compound	symmetry	system	theory	remark	result
NTa	No. 189	H_i migration, at the energy maximum along the 3D migration pathway, H 1-fold coordinated by N, host N pushed off regular sites	DFT-r2SCAN	-	vibrational quantum of H for the lower of two modes orthogonal to the reaction coordinate (rigid host) 237 meV; energy ħω of the higher of the two H modes transverse to the diffusion path (frozen lattice) 343 meV
Si2V	No. 180	one H atom captured by the V monovacancy, H adjacent to 1 V and 2 Si	DFT-r2SCAN	-	smallest ħω of the three localized H modes in a rigid host lattice 89 meV; H LVM energy (middle of 3 modes, fixed host) 109 meV; highest of the three localised-mode energies of hydrogen (frozen host) 182 meV
Ti2AlN	P63/mmc	interstitial H, another low site, H next to 3 Al and 2 Ti, 1.72 Å from the nearest ideal Al site	DFT-r2SCAN	-	smallest ħω of the three localized H modes in a rigid host lattice 76 meV; H LVM energy (middle of 3 modes, fixed host) 123 meV; highest of the three localised-mode energies of hydrogen (frozen host) 123 meV
Zr	No. 194	H_i migration, rate-limiting transition state for 3D diffusion, H adjacent to 3 Zr	DFT-r2SCAN	-	vibrational quantum of H for the lower of two modes orthogonal to the reaction coordinate (rigid host) 184 meV; energy ħω of the higher of the two H modes transverse to the diffusion path (frozen lattice) 191 meV
Co	No. 225	H_i migration, FM state, at the energy maximum along the 3D migration path, H 3-fold coordinated to Co	RPBE	-	vibrational quantum of H for the lower of two modes orthogonal to the reaction coordinate (rigid host) 193 meV; energy ħω of the higher of the two H modes transverse to the diffusion path (frozen lattice) 193 meV
NiSi	Pnma	interstitial H, most stable site, H next to 3 Ni and 2 Si	DFT-r2SCAN	-	smallest ħω of the three localized H modes in a rigid host lattice 90 meV; H LVM energy (middle of 3 modes, fixed host) 106 meV; highest of the three localised-mode energies of hydrogen (frozen host) 122 meV
Mo3Al	Pm-3n	H trapped at a vacancy of Mo, H next to 3 Mo and 1 Al	DFT-r2SCAN	-	smallest ħω of the three localized H modes in a rigid host lattice 113 meV; H LVM energy (middle of 3 modes, fixed host) 113 meV; highest of the three localised-mode energies of hydrogen (frozen host) 165 meV
IrO2	No. 136	hydrogen trapped by the oxygen vacancy, H adjacent to 3 Ir and 1 O	DFT-r2SCAN	-	smallest ħω of the three localized H modes in a rigid host lattice 81 meV; H LVM energy (middle of 3 modes, fixed host) 103 meV; highest of the three localised-mode energies of hydrogen (frozen host) 156 meV
Pd2Si	P-62m	interstitial H, most stable site, H next to 4 Pd	DFT-r2SCAN	-	smallest ħω of the three localized H modes in a rigid host lattice 71 meV; H LVM energy (middle of 3 modes, fixed host) 91 meV; highest of the three localised-mode energies of hydrogen (frozen host) 128 meV
Ni	No. 225	bound vacancy–hydrogen pair, ferromagnetic state, H–Ni coordination number 5	RPBE	-	smallest ħω of the three localized H modes in a rigid host lattice 56 meV; H LVM energy (middle of 3 modes, fixed host) 103 meV; highest of the three localised-mode energies of hydrogen (frozen host) 103 meV
CNTi2	No. 141	H_i migration, at the highest saddle for diffusion in three dimensions, H next to 2 C and 4 Ti and 2 N	DFT-r2SCAN	-	vibrational quantum of H for the lower of two modes orthogonal to the reaction coordinate (rigid host) 109 meV; energy ħω of the higher of the two H modes transverse to the diffusion path (frozen lattice) 237 meV
NV	No. 187	hydrogen in an interstitial position, ground-state configuration, H adjacent to 3 V and 6 N	DFT-r2SCAN	-	smallest ħω of the three localized H modes in a rigid host lattice 88 meV; H LVM energy (middle of 3 modes, fixed host) 254 meV; highest of the three localised-mode energies of hydrogen (frozen host) 254 meV
B2Ta	No. 191	hydrogen trapped by the tantalum vacancy, H adjacent to 1 B	DFT-r2SCAN	the real crystal is probably full of vacancies, unlike this ideal one	smallest ħω of the three localized H modes in a rigid host lattice 102 meV; H LVM energy (middle of 3 modes, fixed host) 118 meV; highest of the three localised-mode energies of hydrogen (frozen host) 176 meV
Si2Zr	No. 63	hydrogen in an interstitial position, additional low-energy H_i geometry, neighbours Si ×1 and Zr ×2, nearest pristine-lattice Si site at 1.47 Å	DFT-r2SCAN	-	smallest ħω of the three localized H modes in a rigid host lattice 63 meV; H LVM energy (middle of 3 modes, fixed host) 165 meV; highest of the three localised-mode energies of hydrogen (frozen host) 167 meV
AlTi	No. 123	H_i migration, highest saddle point for diffusion in the (001) plane, H coordinated by 1 Al and 2 Ti	DFT-r2SCAN	run without spin, though r2SCAN would give the crystal moments	vibrational quantum of H for the lower of two modes orthogonal to the reaction coordinate (rigid host) 182 meV; energy ħω of the higher of the two H modes transverse to the diffusion path (frozen lattice) 232 meV